First-principles data

crystal	space group	case	functional	remark	result
Ti7TaSiC3	Cm	-	PBEsol	-	calculated electronic band gap 0.0 eV
hcp Cu	P63/mmc	-	PET-MAD-S 1.6 (machine-learned potential)	-	lowest q = 0 optical phonon frequency ν_opt (minus sign if imaginary) 110.1 cm⁻¹
strontium aluminum tantalate (Sr2AlTaO6)	P4/mmm	constrained to the Ba2AlTaO6 lattice	HSE06@PBE	-	calculated electronic band gap 3.1 eV
Sb4NI	P3m1	-	LDA	-	D(E) averaged from about 0.4 eV below to about 0.4 eV above E_F 0.388 states/eV per atom
PbSn	Pm-3m	-	LDA	-	D(E) averaged from about 0.2 eV below to about 0.2 eV above E_F 0.578 states/eV per atom; avg. Fermi velocity v_F 12.19 10⁵ m/s; total energy with respect to the P2/c structure -9.02 meV/atom
ordered SnS0.5Se0.5	Pmn21	-	HSE06@PBE	-	calculated electronic band gap 1.0 eV
Li2InMg	Fm-3m	at 2 GPa	WC	doubtful	avg. Fermi velocity v_F 10.19 10⁵ m/s
MgZn3Se2Te2	P3m1	-	AM05	-	directionally averaged hole effective mass (harmonic mean) 0.328 mₑ